zinc-blende aluminum monophosphide [No. 216], Fe-for-Al substitution (Fe$_{\mathrm{Al}}$) | DD-RSH-CAM (remark: a further charge may be stable; this method missed its lab check) | maximum stable charge state 0.00 e | lowest value of q among the stable charge states -1 e